Mn2TiO4 (space group P4322) | r²SCAN+U | rigidity modulus 54.9 GPa | elastic modulus 147 GPa | Poisson's ratio σ 0.34 | ρ 4.51 g cm⁻³ | modulus of hydrostatic compression 155 GPa | universal anisotropic index 0.64; vs lab value: density 4.49 g/cm³ (α)
rhombohedral Hf1 Pd4 Sc3 (space group R-3m) | r²SCAN | rigidity modulus 40.0 GPa | elastic modulus 109 GPa | Poisson's ratio σ 0.36 | ρ 8.50 g cm⁻³ | modulus of hydrostatic compression 125 GPa | universal anisotropic index 0.03